Computed values

formula; symmetry; case; functional; remark; magnetization M [μB/atom]
MnPtF6; R-3, rhombohedral; -; mTASK; not the ground state; 0.62
AmCl3; P63/m, hexagonal; (0001)-oriented surface, film thickness 4.1 Å; HSE06; -; 1.50
Sc4FeCo3; I4/mmm; (100) surface, 10.8 Å film; PBEsol; -; 0.16
Fe3Ga; -; (10-10) surface slab, ≈13 Å thick, Fe → Ti substitution at the outermost Fe sites; PBEsol; doubtful; 1.18
TiTaFeCo; F-43m, cubic; -; r2SCAN; -; 0.47
HfMoSn2Se8; C2/m, monoclinic; isolated sheet, 1 monolayer; HSE06; not the ground state; 0.17
Ru2Co; P-6m2; (11-20) surface, 4.0 Å film; r2SCAN+rVV10; -; 1.12
FeCoPd2As2; P-4m2, tetragonal; -; PBEsol; -; 0.03